Calculated properties

Crystal, Space group, System, Functional, Result, expt.
ordered Hg0.5Zn0.5S, P3m1, -, DFT-LDA, lowest optical phonon frequency at Γ (imaginary shown as negative) 37.51 cm-1, -
Al2GaAsSb2, Imm2, at a pressure of 3 GPa, MACE-MPA-0 (machine-learned potential), lowest optical phonon frequency at Γ (imaginary shown as negative) 66.23 cm-1, -
CdCsI2Br, Pmmm, uniaxial strain ε = +2.4% along [010], DFT-LDA, lowest optical phonon frequency at Γ (imaginary shown as negative) 26.71 cm-1, -
ReSSe, P63mc, -, PBE+D3(BJ), lowest optical phonon frequency at Γ (imaginary shown as negative) 24.86 cm-1, -
anatase-type tin dioxide, -, (001)-plane biaxial strain: +2.4%, revPBE+D3(BJ), "lowest optical phonon frequency at Γ (imaginary shown as negative) 136.2 cm-1; orientationally averaged electronic relative permittivity εr,∞ 4.324; directionally averaged long-wavelength refractive index 2.079", "unstrained SnO2 (rutile, P42/mnm): electronic permittivity 4 (directional average), refractive index 2.006"
ordered NiGe0.5Si0.5, Pmc21, -, SevenNet-0 (machine-learned potential), lowest optical phonon frequency at Γ (imaginary shown as negative) 89.57 cm-1, -
hcp Cd, P63/mmc, -1.5% biaxial strain in the (0001) plane, PET-OMAD-S (machine-learned potential), lowest optical phonon frequency at Γ (imaginary shown as negative) 36.70 cm-1, -
RbAgCl2, P4/mmm, -, PET-OMat-S (machine-learned potential), lowest optical phonon frequency at Γ (imaginary shown as negative) -97.23 cm-1, -